Calculated properties

Crystal	Symmetry	Case	Method	Remark	Result
electron-induced heterolytic cleavage SiClI2 → SiI2⁺ + Cl⁻ in the gas phase	-	-	ωB97M-V//ωB97X-D3(BJ)	not checked against measurements	thermochemical reaction threshold ΔE(0 K) 8.04 eV
perovskite SrTiO3 with 1 Ba for Sr in 4 formula units	-	(001) film at -1% biaxial strain, space group Cmm2	LDA	not checked against measurements; for one orientation of the dopants	strain energy relative to the unstrained cell 12.4 meV per formula unit; avg. in-plane stress (tensile +, compressive −) -3.4 GPa
gaseous HCOCl	-	name: formyl chloride	ωB97M-V//ωB97X-D3(BJ)	-	VIE 11.57 eV; adiabatic ionisation potential (AIP) 11.32 eV
an isolated pair of neutral Cl and Fe atoms	-	lowest electronic state found, spin-unrestricted	scalar-relativistic r2SCAN	-	⟨S²⟩ at 0.2 Å 0.75; ⟨S²⟩ at 0.25 Å 0.77; ⟨S²⟩ at 0.3 Å 0.78; ⟨S²⟩ at 0.35 Å 0.76; ⟨S²⟩ at 0.4 Å 0.76; ⟨S²⟩ at 0.45 Å 0.75
Ti-doped polar orthorhombic Hf0.5Zr0.5O2 (Pca2₁) with Ti on 6.25% of cation sites	-	ε = +3% (biaxial), (111) film, Hf15Zr15Ti2O64 SQS supercell, uniform P reversal, oxygen moving across the cation planes via a Pbcm structure	HSE06 on r2SCAN+rVV10 geometries	-	theoretical band gap (at the transition state) 4.56 eV
clean NiAl(110)	-	C atom (in C4F4; bonded to 2 C, and to Ni and Al of the surface) of reacted hexafluorobutadiene (split into 2 × F (on Al) and C4F4 (on Al and Ni)), areal coverage of 1.08 per square nanometer	r2SCAN ΔSCF on r2SCAN+rVV10 geometries	its lab check passed, but had no case like this; other products may be lower	BE(C 1s) relative to the Fermi edge with single-line experimental calibration 284.16 eV
NTa	P-6m2, No. 187	freestanding 0.43 nm (0001) film, 3 atomic planes, both outermost planes Ta, [11-20] transport at 300 K	PBEsol on rescaled r2SCAN geometries	not checked against measurements; functionals differ widely on its moments	Sharvin conductance per width G_Sh/W at a Fermi-level offset of -0.2 eV 10.6 G₀/nm; Sharvin conductance per width G_Sh/W at a Fermi-level offset of -0.1 eV 9.83 G₀/nm; Sharvin conductance per width G_Sh/W at a Fermi-level offset of +0.1 eV 6.66 G₀/nm; Sharvin conductance per width G_Sh/W at a Fermi-level offset of +0.2 eV 3.95 G₀/nm
polar o-ZrO2 with 6.25% of the cations replaced by Sc and 1.56% of the O sites left vacant as compensation	-	zero external stress, one Zr30Sc2O63 SQS supercell, one domain, index 1 for the long axis and 3 for the polar axis, pointing along P relative to fluorite	HSE	not checked against measurements	e33 -1.18 C/m2; e31 -1.70 C/m2; e32 -1.62 C/m2; e15 -0.27 C/m2; e24 0.63 C/m2
a 4-atom Ru cluster on monolayer 1T-PtSe2	-	unreacted with the surface	r2SCAN+rVV10	this method missed its lab check; rests on an intact structure that is metastable against reacting with the surface	energy of the heaped or upright form less the flat-lying form -0.57 eV
amorphous mixed oxide of indium, gallium and zinc in the atomic proportions 2:1:1	-	O atom (bonded to 2 In and 1 Ga; 3.87 Å from the defect) at an O vacancy (charge 0; the missing O was bonded to 2 In and 2 Zn; nearest metals In at 1.3 Å, In at 1.8 Å, Zn at 2.3 Å, Zn at 2.7 Å and Ga at 3.5 Å)	LAK on r2SCAN geometries	such values missed their lab check; a learned potential made the glass; includes a lasting rearrangement of the glass	¹⁷O NMR quadrupolar coupling parameter C_Q 5.24 MHz
hydroxylated monoclinic HfO2(-111), with 2.3 terminal OH and 2.3 bridging OH per nm²	-	band of the C-O stretch of CO bonded to Mo (the higher in wavenumber of 2 such; one mode per cell) at the reacting site after the step Mo(CO)6 → Mo(CO)5* + CO, 1.3 nm² cell	rev-vdW-DF2	such values missed their lab check in r2SCAN+rVV10; the product may have lower forms	harmonic vibrational frequency 2067 1/cm
an O vacancy with added H near the interface of SiO2 on the polar faces of GaN	-	0.7 Å into the amorphous SiO2 from interface 1, the Ga face, (0001), of GaN against SiO2	HSE	one site in one model	net spin magnetic moment in charge state 0 1 Bohr magnetons; H–Si bond length, the shortest bond of the H atom, in charge state 0 1.585 Å; intrinsic atomic orbital (IAO) partial charge of H in charge state 0 -0.20 e; maximum Hirshfeld spin moment on a single atom (Ga), charge state 0 0.52 Bohr magnetons
isolated Mo adatom on a pseudomorphic Ti monolayer on Ta(110)	-	-	GGA-PBEsol	the program warned about an electronic state; the added element's arrangement is assumed	d_min(adatom–Ti) at the saddle point of the lowest-energy hopping path 2.24 Å; elevation above the unadsorbed surface's outermost atom at the activated state of the easiest hop 1.64 Å; QTAIM (Bader) charge at the saddle point of the lowest-barrier hop -0.86 e; magnitude of the adatom's Hirshfeld spin moment at the transition state of the lowest-barrier hop 0.24 Bohr magnetons
(Y, Al) co-substituted perovskite SrTiO3 (3 Y on Sr sites and 3 Al on Ti sites per 8 formula units)	-	one SQS supercell relaxed to zero stress, P1 symmetry	r2SCAN+rVV10	not checked against measurements	O character of the VBM 0.94; Ti character of the CBM 0.94
t-HfO2 (101) slab in vacuum (P42/nmc, 6 cation layers)	-	indexed on a 3.6 × 3.6 × 5.2 Å cell, bare, doped with 1 Ce for Hf per 45 Å² cell, dopants in the second cation layer	LDA on r2SCAN+rVV10 geometries	not checked against measurements; the doped film is only metastable	solution energy (taking up fluorite CeO2 and giving off monoclinic HfO2) 0.298 eV per Ce; change in vacuum-level offset upon doping (face nearer the dopants minus far face) -0.01 eV
O vacancy near the amorphous Al2O3/amorphous InGaZnO4 interface	-	5.1 Å from interface 2 in a-InGaZnO4, coordinated by 2 In and 2 Zn	HSE	one site in one model; this method missed its lab check	Fermi-contact term A_iso for In-115, atom of highest spin density, q = +1 1230.5 MHz